PaCo<sub>2</sub>Ni (space group P4/mmm) by r2SCAN => volume 13.6 Å³/atom